First-principles data

Calculations on the point defect Ag_Pd in trigonal Pd2ZrO6 (P-31m) (1 out of 6) with r2SCAN yield a computed widest gap near the Fermi level of 0.291 eV and a computed gap between filled and empty levels of 0.000 eV. With r2SCAN, we obtain for the point defect Y_In in corundum-type In2S3 (1 out of 12) a computed widest gap near the Fermi level of 1.188 eV and a computed gap between filled and empty levels of 1.188 eV. In the lab, undoped In2S3 (β, I41/amd) shows a band gap of 2.0 eV (direct). With HSE12s, we obtain for Mg substituting for Na in juangodoyite Na2CuC2O6 (P21/c) (1 in 8) (remark: doubtful) a computed widest gap near the Fermi level of 1.391 eV. With HSE06, we obtain for a neutral Te vacancy in a sheet of WMoSe2Te2 (36-atom cell) a computed widest gap near the Fermi level of 1.434 eV and a computed gap between filled and empty levels of 1.434 eV. With HSE06, we obtain for the point defect S_F in cubic RhNaFr2F6 (Fm-3m) (1 out of 18) (remark: doubtful) a computed widest gap near the Fermi level of 1.663 eV, a net spin moment of the cell of 1 μB and a largest spin moment on one atom of 0.543 μB. Calculations on the point defect Zn_Al (site 4 of 4) in trigonal Al2InP3 (P3m1) (1 out of 16) with HSE06 yield a computed widest gap near the Fermi level of 1.929 eV and a computed gap between filled and empty levels of 0.000 eV. Calculations on the point defect Ca_Ba in rhombohedral BiBa2I (R-3m) (1 out of 14) with HSE06 yield a computed widest gap near the Fermi level of 1.345 eV and a computed gap between filled and empty levels of 1.345 eV. With DD-RSH-CAM, we obtain for Sr3Al2Hf3O12 (R3) a computed widest gap near the Fermi level of 7.389 eV and a computed gap between filled and empty levels of 7.389 eV. With GW (G0W0@r²SCAN), we obtain for monoclinic ordered Ba0.25Sr0.5Ca0.25Te (P2/m) a computed widest gap near the Fermi level of 2.809 eV and a computed gap between filled and empty levels of 2.809 eV. Calculations on the point defect Na_Mo (site 2 of 2) in α-MoNiO4 (C2/m) (1 out of 4) with HSE12 yield a computed widest gap near the Fermi level of 2.889 eV, a computed gap between filled and empty levels of 2.889 eV, a net spin moment of the cell of 7 μB and a largest spin moment on one atom of 1.765 μB. Experimentally, undoped MoNiO4 (C2/m) has a band gap of 2.0 eV. Calculations on the point defect Co_Ni in CdI2-type NiO2 (1 out of 18) with r²SCANh yield a computed widest gap near the Fermi level of 1.977 eV, a computed gap between filled and empty levels of 1.977 eV, a net spin moment of the cell of 1 μB and a largest spin moment on one atom of 0.970 μB. Calculations on the point defect Si_Ga (site 5 of 6) in rhombohedral ordered In0.25Ga0.75P0.875As0.125 (R3m) (1 out of 18) with r2SCAN (remark: doubtful) yield a computed widest gap near the Fermi level of 0.615 eV. With r2SCAN, we obtain for the neutral point defect V_Se in a sheet of Pd2PtTe3Se3 (periodic cell with 36 atoms) a computed widest gap near the Fermi level of 0.332 eV and a computed gap between filled and empty levels of 0.332 eV. Calculations on spinel Ni2GeO4 with evGW0@r²SCAN yield a computed widest gap near the Fermi level of 3.814 eV and a computed gap between filled and empty levels of 3.814 eV. Calculations on zinc-blende InN with PBE0 yield a computed widest gap near the Fermi level of 1.124 eV and a computed gap between filled and empty levels of 1.124 eV. In the lab, it shows a band gap of 0.61 eV (zincblende, direct). Calculations on the neutral point defect Al_In (site 2 of 5) in monoclinic ordered In0.625Al0.375P0.875Sb0.125 (Pm) (periodic cell with 32 atoms) with HSE06 yield a computed widest gap near the Fermi level of 1.463 eV and a computed gap between filled and empty levels of 1.463 eV.